V$_{2}$BiEuO$_{8}$ (I$\bar{4}$m2, no. 119) by r²SCAN shifted to the HSE06 gap -> absorption threshold for vertical transitions at α = 1 μm⁻¹ 2.84 eV, computed absorption onset relative to the band gap 0.00 eV, absorption threshold for vertical transitions at α = 10 μm⁻¹ 5.92 eV, optical absorption coefficient for vertical transitions at a wavelength of 589 nm 0.00 per μm, η$_{max}$ of an ideal 0.5 μm thick solar cell (direct transitions only) 6.3 %
Sc4Zn3Si (R-3m) by r2SCAN meta-GGA -> formation energy per atom -0.48 eV atom⁻¹